When KNF6 (R-3m) is calculated with DFT (r2SCAN), the formation energy relative to the convex hull is 251 meV atom⁻¹, the cohesive energy of the solid is 2.16 eV atom⁻¹ and the calculated density is 2.73 g/cm3.